DFT results

wurtzite Al0.67Sc0.33N(0001) film sandwiched between two Mo(110) electrodes under short-circuit boundary conditions, 8 cation planes thick, ordered alloy with zigzag chains of the rarer cation, at -1% biaxial strain, bcc Mo strained to fit the film, abrupt single-domain model, at the interface that the polarization points toward
functional: r2SCAN+rVV10
remark: not checked against measurements; the electrode is strained by up to 5.3%; the film reconstructed here
distance between the film's outermost cation plane and the first electrode plane: 2.55 Å
interface-plane rumpling on the electrode side: 0.28 Å
areal Bader charge density of the nearer half of the electrode: -3.01 e/nm²
mean QTAIM charge of the outermost N atoms in the film: -2.19 e
maximum height of the film's N atoms above its outermost cation plane: 0.77 Å